Calculated properties

| Crystal | Space group | Case | Theory | Result |
|---|---|---|---|---|
| ordered CdS0.25Se0.5Te0.25 | #123 | 3 GPa | r2SCAN meta-GGA | DOS within ~0.2 eV of E_F 0.091 states/eV per atom |
| FrCrS2 | R-3m | - | DFT (PBEsol) | magnetization M 0.75 μ_B/atom |
| Ba3Lu2O6 | I4/mmm | - | MS0 | computed E_g 2.87 eV |
| Au4Cu4Ge | #139 | - | r2SCAN meta-GGA | DOS within ~0.2 eV of E_F 0.287 states/eV per atom |